[r2SCAN + T-matrix] germanium-I, Cu interstitial (Cu_i), defect charge of +1 (remark: not checked against measurements; rough, as an atom is too loosely held to be harmonic): frequency of resonant phonon scattering = 1.0 THz
[r2SCAN + T-matrix] zinc-blende boron monophosphide (F-43m), B-site Mo (Mo_B), defect charge of -1 (remark: not checked against measurements): frequency of resonant phonon scattering = 4.0 THz
[PBEsol (partly with r2SCAN force constants) + T-matrix] cubic gallium monoarsenide, As-site H (H_As), relaxed off-site H, interstitial–vacancy-like configuration, defect charge -2 (remark: not checked against measurements; the defect's scattering is probably a little low; a weak resonance can come from the cell's size; from a small supercell, whose images affect the defect strongly; rough, as an atom is too loosely held to be harmonic; rough, as it relaxed to another structure than r2SCAN's; that move may be an artifact of one k-point; rough, as its distortion may be an artifact of one k-point): frequency of resonant phonon scattering = 0.74 THz
[HSE06 (partly with r2SCAN force constants) + T-matrix] 4H-SiC (P63mc), In on C's site, 4H polytype, hexagonal (h) C site, charge +2, 3 unpaired electrons (remark: not checked against measurements; the defect's scattering is probably a little low; a weak resonance can come from the cell's size; leaves out scattering by the defect's spin or reorientation; from a small supercell, whose images affect the defect strongly): frequency of resonant phonon scattering = 2.9 THz
[HSE06 (partly with r2SCAN force constants) + T-matrix] zinc-blende Ge0.5Si0.5, Si-site Sn (Sn_Si), ordered structure, neutral charge state (remark: not checked against measurements; the real, disordered material conducts heat much less well): frequency of resonant phonon scattering = 2.2 THz
[HSE06 (partly with r2SCAN force constants) + T-matrix] cubic carbon (Fd-3m), Al substitutional (Al_C), net charge: +1, number of unpaired electrons: 2 (remark: not checked against measurements; leaves out scattering by the defect's spin or reorientation; rough, as its spin state depends on the k-points): frequency of resonant phonon scattering = 10 THz
[HSE06 (partly with r2SCAN force constants) + T-matrix] beta-trisilicon tetranitride (P6_3/m), Si-site La (La_Si), relaxed off-site La, interstitial–vacancy-like configuration, defect charge -1 (remark: not checked against measurements; the defect's scattering is probably a little low; a weak resonance can come from the cell's size; this method makes the pure crystal's conductivity far too high): frequency of resonant phonon scattering = 2.4 THz
[r2SCAN + T-matrix] wurtzite zinc monoxide, Zn-site La (La_Zn), defect charge of +1 (remark: not checked against measurements; the defect's scattering is probably a little low; a weak resonance can come from the cell's size): frequency of resonant phonon scattering = 1.6 THz
[HSE06 (partly with r2SCAN force constants) + T-matrix] 2H-aluminium nitride, Al-site Hf (Hf_Al), defect charge of +1 (remark: not checked against measurements; the defect's scattering is probably a little low; a weak resonance can come from the cell's size): frequency of resonant phonon scattering = 3.0 THz
[r2SCAN + T-matrix] cubic boron nitride (F-43m), B-site Al (Al_B), neutral charge state (remark: not checked against measurements): frequency of resonant phonon scattering = 11 THz
[PBEsol (partly with r2SCAN force constants) + T-matrix] c-elemental silicon, Co substitutional (Co_Si), defect charge of +1 (remark: not checked against measurements; from a small supercell, whose images affect the defect strongly; sensitive to a small gap between the defect's levels): frequency of resonant phonon scattering = 2.8 THz
[HSE06 (partly with r2SCAN force constants) + T-matrix] monoclinic gallium sesquioxide, Ga-site Er (Er_Ga), uncharged, at the octahedral gallium position (remark: not checked against measurements): frequency of resonant phonon scattering = 2.1 THz